{"formula": "Pb6SSeTe4", "sg": "Cm", "xc": "r²SCAN", "volume [Å³/atom]": 32.8}
{"formula": "KRuF6", "sg": "R-3", "xc": "HSE06", "remark": "doubtful", "mean electron mass [m_e]": 5.89}
{"formula": "Mn16SnGe", "sg": "C2/m", "case": "uniaxial strain ∥ [010]: +2.4%", "xc": "r²SCAN", "longest distance from Ge to its first shell of neighbours [Å]": 2.643, "mean transverse strain [%]": -0.787}
{"formula": "Pt2Cu3", "sg": "I4/mmm", "case": "at the lattice parameters of Au2Cu3", "xc": "PBEsol", "calculated band gap [eV]": 0.00}